Computed values

According to DFT (PBEsol), PtCu₆Zn (P4/mmm) has an average DOS within approximately ±0.2 eV of the Fermi level of 0.292 states/eV per atom, an isotropic shear modulus μ (Hill approximation) of 60.28 GPa, a Young's modulus E in the Hill approximation of 162.2 GPa, an elastic constant C11 of 290.8 GPa, an elastic constant C12 of 90.91 GPa and an elastic constant C13 of 148.3 GPa.